r2SCAN+rVV10//rev-vdW-DF2 run on reaction Ta(NH3)Cp(CO)2* → Ta(NH3)Cp(CO)* + CO* on N-terminated ε-TaN(10-11) (remark: this method puts whole depositions too far uphill; a bond is so stretched that an adsorbate may be little more than its pieces; a pose with a barely broken bond is lower) finished: reaction energy at infinite separation of the adsorbed species = -0.46 eV
optB88-vdW//rev-vdW-DF2 run on reaction NH3* + F* → NH2* + HF* on the Ru(0001) surface (remark: not checked against measurements) finished: reaction energy at infinite separation of the adsorbed species = 0.66 eV
RPBE//rev-vdW-DF2 run on reaction Al(CH3CH(CH2)CH3)2(acac)* → Al(CH3CH(CH2)CH3)(acac)* + CH3CH(CH2)CH3* on Al-terminated RuAl(100), acac: acetylacetonate (remark: this method puts whole depositions too far uphill) finished: reaction energy at infinite separation of the adsorbed species = -0.22 eV
rev-vdW-DF2//r2SCAN+rVV10 run on (110) surface of molybdenum carrying 3.6 Br per nm² on the terrace, etch step *MoBr + *Br → MoBr2(g) (the Mo is an adatom, and takes Br from the terrace), surface area of 1.12 nm² per cell (remark: not checked against measurements; the open-shell product is less sure) finished: overall reaction energy to the desorbed products = 6.23 eV, E_des(product) = 6.28 eV
rev-vdW-DF2 run on surface reaction IrF3_ads → IrF2_ads + F_ads on single-crystal Ir(111) (remark: this method puts whole depositions too far uphill) finished: reaction energy at infinite separation of the adsorbed species = 0.24 eV
RPBE//r2SCAN+rVV10 run on (111) surface of rhodium carrying 1.0 Cl per nm² on the terrace, etch step *RhCl2 + *Cl → RhCl3(g) (the Rh is an adatom, and takes Cl from the terrace), surface area of 0.99 nm² per cell (remark: not checked against measurements; its electronic state is in doubt; r2SCAN+rVV10's magnetism here may be an artefact) finished: ΔE_rxn before desorption of the products = 0.36 eV, energy of reaction forming the adsorbed product, lowest-energy structure found = 0.29 eV
r2SCAN on r2SCAN+rVV10 geometries run on a-SiN:H with 20 at.% H (Si44N62H26 model), reaction Si-N + CH3OH → Si-OCH3 + H-N of one molecule with one Si-N bond, one typical reaction site, bond length 1.76 Å, first shell of the attacked Si: 4 N, of the leaving N: 1 H and 2 Si at 103° and 121° to the bond (remark: the same calculation in r2SCAN+rVV10 missed its lab check on reaction energies; the glass is a bond-switching model; the attacked bond doesn't fully break) finished: overall reaction energy from the free gas molecule and guest-free glass to the product (negative if downhill) = 2.31 eV
rev-vdW-DF2//r2SCAN+rVV10 run on β-Si3N4(0001) slab with 6.0 NH2 and 6.0 NH surface sites per nm², reaction N-H* + SiH2Cl2 → N-SiHCl2* + H2 (first ligand exchange), in-plane supercell area of 1.50 nm² (remark: not checked against measurements; other bonds change too) finished: reaction energy from separated reactants to separated products = -1.00 eV, E(adsorbed products before desorption) − E(separated reactants) = -1.07 eV, ΔE_des (gaseous product) = 0.07 eV
RPBE//r2SCAN+rVV10 run on Cl-passivated Si(001)-(2×1) with −1.5% biaxial in-plane strain, reaction C (second layer) + Si (top layer) → C (top layer) + Si (second layer) (direct exchange between the top two layers; the two bonded atoms swap places directly, with no adatom or vacancy to help), A = 2.29 nm² per surface cell (remark: not checked against measurements) finished: reaction energy = 1.30 eV
RPBE//rev-vdW-DF2 run on dissociation of MoO(H2O)(NH)* into MoO(NH)* and H2O* on Mo/N-terminated β-Mo2N(001) (remark: this method puts whole depositions too far uphill) finished: reaction energy at infinite separation of the adsorbed species = 0.05 eV
RPBE//r2SCAN+rVV10 run on uncovered W(110) surface, reaction AlMe2* → AlMe* + Me* (further dissociation; following AlMe3 → AlMe2* + Me*; the grafted Al is bonded to four W of the surface), A = 1.13 nm² per surface cell (remark: not checked against measurements) finished: reaction energy = -0.34 eV, reaction energy into the product at the optimal site identified = -0.71 eV
optB88-vdW//rev-vdW-DF2 run on elementary step cyclo[CH2CH2CHCHCH]* → c-C5H6* + H* on Al3Sc(111) (Al/Sc termination) (remark: not checked against measurements) finished: reaction energy at infinite separation of the adsorbed species = -0.18 eV
r2SCAN+rVV10 run on a-SiO2 with a surface OH coverage of 4.1 per nm², reaction OH* + BuPO3H2 → O2P(OH)Bu* + H2O (BuPO3H2 = butylphosphonic acid), A = 1.45 nm² per cell (remark: not checked against measurements; one patch of a glass that a learned potential made; the slab has a lower form) finished: reaction energy with the products still adsorbed, referenced to the separated reactants = -1.31 eV, reaction energy from the separated reactants to the separated products = -0.85 eV, energy of desorption of the volatile product = 0.46 eV
optB88-vdW//rev-vdW-DF2 run on the reaction Ti(CH3CH(CH3)O)* + H* → Ti* + CH3CH(CH3)OH* on Si-terminated C49-TiSi2(021) (axes a < c < b) (remark: this method puts whole depositions too far uphill) finished: reaction energy at infinite separation of the adsorbed species = 1.97 eV
HSE06-D3(BJ)//r2SCAN+rVV10 with a CCSD(T) cluster correction run on H-covered Si(001)-2×1, with one Ge atom in the nearest like top site that isn't bonded to the site, reaction H* + H* → H2(g) (recombinative desorption) at the two atoms of one dimer (Si-H and Si-H), 2.36 nm² cell (remark: not checked against measurements) finished: reaction energy with products at infinite separation = 2.19 eV, energy of reaction to the adsorbed products (desorption not included) = 2.15 eV, energy required to desorb the gaseous product = 0.05 eV
optB88-vdW//rev-vdW-DF2 run on reaction Ir(acac)(CO)2* + H* → Ir(CO)2* + Hacac* on Al/Ir-terminated IrAl(110), Hacac: acetylacetone (enol), acac: acetylacetonate (remark: this method puts whole depositions too far uphill) finished: reaction energy at infinite separation of the adsorbed species = 0.00 eV